First-principles data

Formula, System, Theory, Bond length d_O–Si to the substrate before the impulse [angstrom], O-H bond length within the group before the kick [angstrom], Total Bader charge of the group before recoil [e], "q(O) of the kicked atom (Bader partitioning, before recoil) [e]", Average QTAIM charge of the Si atoms directly bonded to it before the impulse [e]
"α-quartz SiO2(0001), initially bare and closed by siloxane bridges, with 3.5 HCl per nm² added", "recoil ejection of OH from the surface, whole OH group kicked along the outward surface normal, 1 O–Si bond to the surface, group's O atom 0.72 Å below the topmost atom, 1.44 nm² cell, 0 K", r²SCAN, 1.61, 0.96, -0.78, -1.45, 3.23